Computed values

DFT (r2SCAN) run on brownmillerite-type AlMnCa2O5 finished: net spin moment = 0.44 μ_B/atom